First-principles data

At the DFT-PBEsol level, Ge migration along the Σ5 (310)[001] symmetric tilt grain boundary in fcc Au (remark: the same calculation in r2SCAN missed its lab check; may depend on the cell's width) shows a segregation energy referenced to the solute's lowest-energy site in bulk Au (negative values favor segregation) of -0.64 eV.